At the ωB97M-V/SMD//B3LYP-D4 with no outer waters level, aqueous [CoCl3(OH)(H2O)2]⁻ (octahedral, singlet) (remark: a closed shell was kept, though an open one is lower) shows a lowest Wiberg index of any cobalt–chlorine bond of 0.37, a maximum Co–Cl bond order (Wiberg) of 0.52, a WBI(Co–OH) of 0.51, a lowest Co–OH2 Wiberg bond index of 0.25 and a maximum Co–OH₂ Wiberg bond index of 0.26.